Q: What does DD-PBE0 on HSE06 geometries give for Ge on Si's site next to Zn on Si's site in diamond cubic Si (Fd-3m) (charge 0, spin 1, about Cs symmetry, nucleus: Si with 1 Zn at 2.33 Å and 3 Si at 2.34 Å, 3.98 Å from the atom with the most spin) (remark: the ground state is unsure)?
A: The net spin on the atom (in its Voronoi cell) is 0.015 electrons.

Task: estimate the ωB97M-V//ωB97X-D3(BJ) result for the TiCl(NH3) + Cl channel of gas-phase TiCl2(NH3) dissociation (remark: not checked against measurements; a ground state's spin is unsure).
Answer: bond dissociation energy at 0 K 5.25 eV

Q: What does r2SCAN+rVV10 give for 2-atom Ru cluster on H-covered Ge(100)-(2×1), each dimer atom bearing one H (lowest form found, including any reaction with the surface) (remark: this method missed its lab check; may include a change of the surface itself; it reacts with the surface, and a lower structure may well be missing)?
A: The binding energy per atom against isolated adatoms (positive if bound) is 0.39 eV, the energy per atom relative to the bulk metal is 2.17 eV and the binding energy per atom against free atoms (positive if bound) is 4.50 eV.

Task: estimate the r2SCAN+rVV10 result for the reaction MoO2Br* + H2 → MoHO2* + HBr on surface-methylated a-SiO2 mimicking SiOCH (per nm²: 2.8 Si-CH3, 1.4 OH) with O-MoO2Br* grafted by reaction of MoO2Br2 at O-H* (byproduct HBr) (1.45 nm² cell) (remark: one patch of a glass that a learned potential made; the slab may have a lower form).
Answer: H-Br distance at the transition state (a bond that the reaction forms) 1.55 Å, Mo-H distance at the transition state (a bond that the reaction forms) 1.78 Å, H-H distance at the transition state (a bond that the reaction breaks) 1.20 Å, Mo-Br distance at the transition state (a bond that the reaction breaks) 3.06 Å, lower bound on the transition state's imaginary frequency 120 cm-1 and zero-point correction to the transition-state energy (relative to the separated reactants) 0.07 eV

Task: estimate the r2SCAN+rVV10 result for SiH3(NEt2) adsorbed on β-Si3N4(0001) with 6.0 NH2 and 6.0 NH per nm² (coverage 0.67 per nm², intact).
Answer: deformation energy of the surface 0.01 eV, deformation energy of the adsorbate 0.02 eV, interaction energy of the deformed adsorbate and surface -0.56 eV and nonlocal dispersion term of the adsorption energy -0.34 eV

Task: estimate the r²SCAN result for interstitial P in Ru (P63/mmc) (under 1 bar of P2, if no compound forms) (remark: not checked against measurements; the small cell strains the interstitial, raising its energy).
Answer: log10 of the solubility in P atoms per host atom (100 °C) -38.2, log10 of the solubility in P atoms per host atom (400 °C) -23.5 and log10 of the solubility in P atoms per host atom (800 °C) -16.6

Q: What does one-shot HSE06 on r2SCAN+rVV10 orbitals and geometries give for a free-standing (101) film of 5 cation layers cut from tetragonal (P42/nmc) HfO2 (indexed on a 3.6 × 3.6 × 5.2 Å cell, with 4 × (O replaced by 2 F) on each face per 45 Å² cell) (remark: not checked against measurements; it may have no barrier to the lower form; only metastable; the k-mesh can miss a band edge)?
A: The electron affinity (from the bulk band edge, mean of both faces) is 4.15 eV.

Q: What does ωB97M-V/SMD//B3LYP-D4 with 12 explicit outer waters give for [Cu(C2H7NO)(OH)]⁰(aq) (linear, singlet, ligand bound by 1 amine N, protonated at alcohol O; ligand, in any protonation state: ethanolamine)?
A: The total intrinsic atomic orbital charge on the outer waters is -0.19 e.

Q: What does LAK + Landauer transport give for the Σ61 (954)[-111] symmetric tilt grain boundary in bcc W (remark: the same calculation in r2SCAN missed its lab check)?
A: The specific resistance is 1.34 fΩ m², the mean electron reflection probability is 49.4 % and the Landauer conductance per area is 0.3696 ×10¹⁵ S/m².

Q: What does PBE0-D3(BJ)//ωB97X-D3(BJ) give for the formation of SiHCl2 and HCl from SiHCl3 and a free H atom via gas-phase abstraction (remark: the same calculation in ωB97M-V missed its lab check on activation energies)?
A: The activation enthalpy at 298 K (from separated reactants, doublet path) is 60.2 kJ/mol.

Q: What does PW6B95-D3(BJ)//ωB97X-D3(BJ) give for the protolytic elimination of CH4 from AlH(CH3)2 + HI to form AlH(CH3)I in the gas phase (remark: the same calculation in ωB97M-V missed its lab check on activation energies)?
A: The activation enthalpy at 298 K (from separated reactants, singlet path) is -1.5 kJ/mol.

Q: What does RPBE-D3//r2SCAN+rVV10 give for H2S-adsorbed hydroxylated anatase TiO2 (001) surface, 4.7 terminal OH groups/nm² (coverage 0.78 per nm², intact) (remark: not checked against measurements; the real surface's reconstruction is left out)?
A: The adsorption energy (negative if bound) is -0.46 eV.

Task: estimate the ωB97X-D3(BJ) result for gaseous W(NtBu)2(NMe2) (name: bis(tert-butylimido)(dimethylamido)tungsten).
Answer: shortest W-N distance (center to ligand) 1.758 Å, longest W-N distance (center to ligand) 1.959 Å, smallest N-W-N angle 117 degrees and largest N-W-N angle 118 degrees

Q: What does r2SCAN+rVV10 give for FE Hf0.5Zr0.5O2(111) (Pca2_1) between (111)-oriented rhodium plates with no voltage across them (6 cation planes thick, ordered alloy, fcc Rh strained to fit the film, abrupt single-domain model, polarization counted from cubic fluorite) (remark: not checked against measurements)?
A: The out-of-plane electric field in the film (negative if it opposes the polarization) is 0.7 MV/cm.

Q: What does vdW-DF2 give for hexafluorobutadiene adsorbed on bare Pt(111) (coverage 0.94 per nm², intact)?
A: The shortest bond from adsorbate C to surface Pt is 2.08 Å.

Task: estimate the harmonic transition-state theory on rev-vdW-DF2 result for the reaction HCOOH* → COOH* + H* on Mo(110) precovered with 2.3 (Cp) per nm² (1.75 nm² cell) (remark: this method missed its lab check on clean surfaces' barriers; any barrier to entering the layer is left out).
Answer: log10 of the reaction probability per collision from the gas (300 °C, if the layer doesn't block it) 0.0

Q: What does RPBE//rev-vdW-DF2 give for HCN_ad → CH_ad + N_ad on TaN(10-11) (ε phase, N termination) (remark: the barrier may be too low, as DFT didn't follow the whole path)?
A: The activation barrier from the adsorbed reactant is 2.03 eV and the energy of the transition state relative to the gas-phase reactant is -0.42 eV.

Task: estimate the RPBE//rev-vdW-DF2 result for CHC-covered Al-terminated Al3Ta(110) (1.4 nm² cell) (remark: not checked against measurements; the surface itself rearranges; at best metastable in rev-vdW-DF2).
Answer: mean formation energy per adsorbate (11.5 per nm², against CH4(g) and H2(g)) 4.32 eV

Task: estimate the transition-state theory on HSE06-D3(BJ)//r2SCAN+rVV10 result for the reaction SiH2Cl* → SiH2* + Cl* (decomposition of an adsorbed fragment; the group's Cl moves to a surface Ge atom that is three or more bonds from its site, and its Si atom bonds to a surface Ge atom that is two bonds from its site) at the two atoms of one dimer (Ge-SiH2Cl and Sn-Cl) on otherwise unpassivated Ge(001)-(2×1) (2.56 nm² cell) (remark: r2SCAN+rVV10 missed its lab check on barriers; a higher saddle may lie on the way; a lower path may exist; a state with two lone dangling bonds may have a lower, spin-polarized form; other bonds change too).
Answer: log10 of the rate constant of crossing the barrier in s⁻¹ (300 °C) 0.1, log10 of the rate constant of crossing the barrier in s⁻¹ (400 °C) 1.9 and log10 of the rate constant of crossing the barrier in s⁻¹ (500 °C) 3.3

Q: What does ωB97X-D3(BJ) give for the gas-phase reaction Hf(CH3)2Cp2 + cyclo[OSiH2OSiH2OSiH2] → Hf(OSiH2OSiH2OSiH2(cyclo[CHCHCHCHCH]))(CH3)2Cp (second reactant: a molecular model of a siloxane ring of three Si; surface modeled: silica) (remark: another of the model's groups binds in the highest saddle, which may lie too low)?
A: The activation entropy at 298 K and 1 bar (from separated reactants, singlet path) is -198.9 J/(mol K) and the zero-point contribution to the activation enthalpy (from separated reactants, singlet path) is 3.7 kJ/mol.

Q: What does rev-vdW-DF2 give for HCl on Al/Ir-terminated IrAl(110)?
A: The zero-point energy change on adsorption is 0.01 eV, the net Bader charge on the adsorbate is -0.11 e, the work function change on adsorption (one adsorbate per 1.02 nm²) is 0.48 eV and the highest harmonic wavenumber of the adsorbate is 2196 cm-1.

Q: What does r2SCAN+rVV10 give for an unsupported (110) nanosheet of 10 cation layers taken from cubic rock-salt MgO (Fm-3m) (in-plane lattice relaxed, with areas as cut, bare) (remark: not checked against measurements)?
A: The surface energy (mean of both faces) is 2.53 J/m2, the energy relative to the bulk rock salt (Fm-3m) phase is 391.6 meV per cation and the magnitude of the difference between its faces' vacuum levels is 0.00 eV.

Q: What does r2SCAN-D4//ωB97X-D3(BJ) give for the gas-phase ion-pair formation e⁻ + SiF(OMe)3 → Si(OMe)3⁺ + F⁻ + e⁻ (remark: not checked against measurements)?
A: The thermochemical threshold energy at 0 K is 9.80 eV.

Task: estimate the B2GP-PLYP-D3(BJ)//ωB97X-D3(BJ) result for the gas-phase dissociative ionization e⁻ + SiF3 → SiF2 + F⁺ + 2 e⁻ (remark: not checked against measurements).
Answer: thermochemical threshold energy at 0 K 21.88 eV